rhombohedral Bi$_{2}$AuK$_{2}$Cs$_{3}$ (R$\bar{3}$m), under +1.8% shear between [0001] and [11$\bar{2}$0]; r2SCAN; harmonic mean of the directional hole effective masses 0.886 mₑ; strain-induced change in total energy 0.218 meV atom⁻¹; shearing stress (τ) 0.089 GPa
monoclinic Cu$_{4}$RbCsCl$_{4}$I$_{2}$ (Pm); PBEsol (remark: doubtful); harmonic mean of the directional hole effective masses 2.410 mₑ
trigonal PbCaSeO$_{6}$ (P312); HSE06 (remark: doubtful); harmonic mean of the directional hole effective masses 5.624 mₑ
monoclinic HgPb$_{2}$S$_{2}$Br$_{2}$ (C2/m); rev-vdW-DF2 (remark: doubtful); harmonic mean of the directional hole effective masses 1.132 mₑ
Ag2PuCl6 (C2/m); HSE06; harmonic mean of the directional hole effective masses 1.935 mₑ; maximum local spin moment 3.943 μB
ScZrNO2 (Imma); PBEsol (remark: doubtful: the gap is so narrow that the bands may be inverted); harmonic mean of the directional hole effective masses 0.208 mₑ
monoclinic CuPbF$_{4}$ (C2/m); LAK (remark: doubtful); harmonic mean of the directional hole effective masses 1.757 mₑ
Hf3Br2Cl4 (P3m1), -0.75% biaxial strain in the (0001) plane; r2SCAN+D3(BJ); harmonic mean of the directional hole effective masses 0.561 mₑ; strain-induced change in total energy 1.650 meV atom⁻¹; average in-plane normal stress (+ tensile, − compressive) -1.417 GPa
orthorhombic CF$_{3}$I (Cmce); r2SCAN+D3(BJ); harmonic mean of the directional hole effective masses 1.913 mₑ
triclinic C$_{11}$H$_{17}$NS$_{3}$ (P1); LDA (remark: doubtful); harmonic mean of the directional hole effective masses 4.859 mₑ
cubic Sc$_{2}$GeO$_{4}$ (Fd$\bar{3}$m); mBJ; harmonic mean of the directional hole effective masses 1.372 mₑ
Ga6PAs5 (C2), +2% uniaxial strain along [100]; GLLB-SC; harmonic mean of the directional hole effective masses 0.120 mₑ
Mg2Cu4SiGeS6Se2 (Cm), at 15 GPa; LAK; harmonic mean of the directional hole effective masses 0.655 mₑ
tetragonal Sc$_{2}$Pb$_{2}$O$_{5}$ (P4/mmm), same cell size and shape as Ba$_{2}$Sc$_{2}$O$_{5}$; r2SCAN; harmonic mean of the directional hole effective masses 0.779 mₑ
orthorhombic MnTlAgTe$_{2}$ (F222); r2SCAN; harmonic mean of the directional hole effective masses 0.450 mₑ; maximum local spin moment 4.189 μB
orthorhombic magnesium sesquicarbide (Pnnm), +2% (001) biaxial strain, out-of-plane dimension fixed; LMBJ (remark: doubtful); harmonic mean of the directional hole effective masses 1.422 mₑ
CaO6I2 (C2/c); r2SCAN+rVV10 (remark: doubtful); harmonic mean of the directional hole effective masses 2.053 mₑ
monoclinic C$_{2}$N$_{4}$O$_{4}$S$_{3}$ (C2/c), at 3 gigapascals; rVV10; harmonic mean of the directional hole effective masses 2.329 mₑ
Cd5S2SeTe2 (Cm); PBEsol (remark: doubtful); harmonic mean of the directional hole effective masses 0.147 mₑ
triclinic C$_{6}$H$_{2}$B$_{2}$F$_{2}$Se$_{4}$ (P$\bar{1}$); rVV10 (remark: doubtful); harmonic mean of the directional hole effective masses 1.936 mₑ
LaBiSc2O6 (Pmn21), on the lattice of LaBiIn2O6; PBEsol (remark: doubtful); harmonic mean of the directional hole effective masses 1.680 mₑ
tetragonal copper tantalum selenide (I$\bar{4}$2m); LDA; harmonic mean of the directional hole effective masses 0.614 mₑ
rhombohedral CdAs$_{2}$S$_{4}$ (R$\bar{3}$m); rev-vdW-DF2 (remark: doubtful); harmonic mean of the directional hole effective masses 1.180 mₑ
monoclinic Cd$_{3}$SbCl$_{3}$ (Pm); r2SCAN+D4; harmonic mean of the directional hole effective masses 0.273 mₑ